First-principles data

r²SCAN+rVV10 run on C₈H₁₂Cl₃N₅Os [C2/c] finished: mean Os Bader volume = 12.6 Å3, mean C Bader volume = 10.2 Å3, mean N Bader volume = 12.6 Å3, mean H Bader volume = 5.8 Å3, mean Cl Bader volume = 29.6 Å3
r2SCAN run on Pd6 Sc1 Ta1 [P4/mmm] finished: mean Sc Bader volume = 9.9 Å3, mean Ta Bader volume = 12.9 Å3, mean Pd Bader volume = 16.7 Å3
r²SCAN+rVV10 run on Ag1 Br5 K2 Tl1 [Cmc2₁] finished: mean K Bader volume = 21.6 Å3, mean Tl Bader volume = 25.4 Å3, mean Ag Bader volume = 22.9 Å3, mean Br Bader volume = 37.6 Å3
r2SCAN run on Au2 Cu9 Ni1 [P1̄] finished: mean Ni Bader volume = 11.5 Å3, mean Cu Bader volume = 11.4 Å3, mean Au Bader volume = 17.6 Å3
r²SCAN+rVV10 run on C₃H₁₂Ga₂N₂Se₇ [P2₁] finished: mean N Bader volume = 12.8 Å3, mean H Bader volume = 4.7 Å3, mean Ga Bader volume = 14.0 Å3, mean C Bader volume = 8.0 Å3, mean Se Bader volume = 34.2 Å3
r²SCAN+U run on F6 Fe1 Sn1 Zn1 [C2] finished: mean Zn Bader volume = 8.6 Å3, mean Fe Bader volume = 9.9 Å3, mean Sn Bader volume = 20.5 Å3, mean F Bader volume = 15.1 Å3
r²SCAN+rVV10 run on C₉H₂₀LiN₃O₂S [P1̄] finished: mean Li Bader volume = 3.2 Å3, mean C Bader volume = 9.4 Å3, mean O Bader volume = 18.7 Å3, mean N Bader volume = 15.1 Å3, mean H Bader volume = 6.9 Å3, mean S Bader volume = 6.9 Å3
r2SCAN run on B3 Co1 W3 [Cmcm] finished: mean W Bader volume = 12.7 Å3, mean Co Bader volume = 9.7 Å3, mean B Bader volume = 7.9 Å3
r²SCAN+U run on As2 Li1 Mn1 O7 [P1] finished: mean Li Bader volume = 3.4 Å3, mean Mn Bader volume = 7.9 Å3, mean As Bader volume = 7.4 Å3, mean O Bader volume = 14.5 Å3
r2SCAN run on In7Ga3 [P-1] finished: mean In Bader volume = 25.8 Å3, mean Ga Bader volume = 22.0 Å3
r2SCAN run on Ba3 Ca2 In4 Sr2 [P3̄m1] finished: mean Ba Bader volume = 34.3 Å3, mean Sr Bader volume = 27.4 Å3, mean Ca Bader volume = 18.7 Å3, mean In Bader volume = 62.2 Å3
r²SCAN+rVV10 run on C₁₂H₈CuN₄O₂ [P1̄] finished: mean Cu Bader volume = 10.4 Å3, mean C Bader volume = 9.4 Å3, mean O Bader volume = 19.0 Å3, mean N Bader volume = 15.2 Å3, mean H Bader volume = 6.0 Å3